Simulation summary

Within r²SCAN on r²SCAN+rVV10 geometries, a surface N atom (bonded to H and Si, and to Si of the adsorbate; donating an H bond to N; level with the adsorbate-free surface's top heavy atom) beside the adsorbed product of the step N-H* + SiMe3Cl → N-SiMe2Cl* + CH4 on NH₂- and NH-covered beta-phase Si₃N₄(0001) (6.0 and 6.0 per nm², respectively) (adsorbed at a surface density of 0.67 × 10¹⁴ per cm²) (remark: the product may have lower forms) is found to have a Bader atomic charge q(N) in the electronic ground state of -2.04 e and a N Bader charge (core-hole state, incl. hole charge) of -1.60 e.